First-principles data

Formula, Symmetry, System, Method, Remark, Work function [eV], experiment
CrMoAs2, Pmc2_1, "(010) face, 6.2 Å thick film", HSE06 hybrid DFT, -, 3.14, -
Ba2Ag3Se2S2, I4/mmm, "(100) face, 7.1 Å thick film", GGA-PBEsol, -, 4.57, -
Ti2MoAu, P4/mmm, "(110) face, 6.8 Å thick film", HSE06 hybrid DFT, -, 4.29, -
Co2Pt2Ni3, R3m, "(11-20) face, 3.9 Å thick film", GGA-PBEsol, -, 4.91, -
Au2SnBi, Pmmn, "(001) surface, 7.8 Å film", r2SCAN+SOC, -, 4.31, -
AuSnAs, C2, "(100) face, 10.0 Å thick film", HISS, -, 5.14, -
NbW3Mo2, Imma, "(010) face, 9.5 Å thick film", HSE06 hybrid DFT, -, 4.16, -
CaScHf2N4, Imma, "(110) face, 11.4 Å thick film", GGA-PBEsol, -, 2.22, -
Ca2PdCuAl4, Amm2, "(010) face, 8.3 Å thick film", r2SCAN meta-GGA, -, 3.84, -
Mg5ZnGa6, Immm, "(001) face, 19.0 Å thick film", HISS, -, 3.88, -
NbMo4, I4/m, "(101) face, 8.6 Å thick film", GGA-PBEsol, -, 3.94, -
Y2Zn6Ge3, P-62m, "(10-10) face, 19.4 Å thick film", r2SCAN meta-GGA, -, 3.80, -
SrMgIn3, I-4m2, "(100) face, 7.0 Å thick film", HSE06 hybrid DFT, -, 3.71, -
Heusler MgNi2In, -, "(110) face, 4.3 Å thick film", MGGAC, -, 3.89, -
Sn2HgS3, I4/mmm, "(100) face, 5.9 Å thick film", r2SCAN meta-GGA, -, 4.63, -
TaNiGa, -, "(110) thin film, about 12 Å thick, with aluminum in place of the outermost gallium", r2SCAN meta-GGA, -, 4.40, -
Zr3Ir2PdAl3, P-62m, "(10-10) face, 18.5 Å thick film", r2SCAN+SOC, -, 3.95, -
In3AlN4, R-3m, "(11-20) face, 4.8 Å thick film", PBEsol+D3, doubtful, 4.43, -
SrIrNiSb2, P4/nmm, "(100) face, 11.4 Å thick film", HSE06 hybrid DFT, -, 4.05, -
tetragonal chromium monoboride, -, "(100) face, 4.3 Å thick film", r2SCAN meta-GGA, doubtful, 4.48, CrB (Cmcm): work function 3.03 eV (298 K)
Hf2PdAu3, P4mm, "(110) face, 4.9 Å thick film", r2SCAN+rVV10+SOC, -, 4.65, -
InAl4PSb4, I-4, "(100) surface, 4.8 Å film", HSE06 hybrid DFT, -, 4.98, -
ScHfIr2, I4/mmm, "(100) face, 8.8 Å thick film", optB88-vdW, -, 4.51, -
Mg8Au3Sn2, Cmmm, "(010) face, 20.5 Å thick film", r2SCAN meta-GGA, -, 4.48, -
MoRh2, Pnma, "(001) face, 8.2 Å thick film", GGA-PBEsol, -, 4.31, -
CaPdAlSi2, I-4m2, "(100) face, 6.1 Å thick film", r2SCAN meta-GGA, -, 4.23, -
Ba2PdGa2, -, "(001) thin film, thickness t ≈ 11 Å (ordered-cell indices), In substitution at the outermost Ga sites", HSE06 hybrid DFT, -, 2.80, -
ScAg4, I4/m, "(110) face, 9.2 Å thick film", GGA-PBEsol, -, 4.31, -
IrRhZnAl, F-43m, "(110) face, 8.4 Å thick film", r2SCAN+SOC, -, 4.83, -
La4PdNi, P4/mcc, "(101) face, 9.5 Å thick film", r2SCAN meta-GGA, -, 2.74, -
ZrTi2Te6, P-31m, "free-standing 2D crystal, 2-layer-thick film", r2SCAN+rVV10, doubtful, 5.00, -
PbTe2, Pa-3, "(001) face, 3.8 Å thick film", WC, -, 4.01, -